TlPbNpBr6 in Cc was studied in r2SCAN+rVV10, where its energy above hull equals 60 meV/atom, its cohesive energy equals 3.53 eV/atom, its density equals 6.22 g/cm³ and its formation energy with spin-orbit coupling equals -1.309 eV/atom.